DFT results

Ba3CdGa (space group Cmcm) by r2SCAN+rVV10 → highest plasma frequency of any direction 3.14 eV
1T-RhTe2 (space group P-3m1) by r2SCAN+D4 → highest plasma frequency of any direction 5.74 eV, resistivity times mean free path 12.9 10⁻¹⁶ Ω m², resistivity times mean free path, along the best axis 11.0 10⁻¹⁶ Ω m², resistivity times mean free path, along the worst axis 19.6 10⁻¹⁶ Ω m²
tsumoite (BiTe) by r2SCAN+rVV10 → highest plasma frequency of any direction 0.39 eV
IrTe2 (space group P-3m1) by r2SCAN+D4 → highest plasma frequency of any direction 5.44 eV, resistivity times mean free path 13.5 10⁻¹⁶ Ω m², resistivity times mean free path, along the best axis 11.4 10⁻¹⁶ Ω m², resistivity times mean free path, along the worst axis 21.1 10⁻¹⁶ Ω m²
Ba3Ag2 (space group I4/mmm) by r2SCAN+rVV10 → highest plasma frequency of any direction 3.51 eV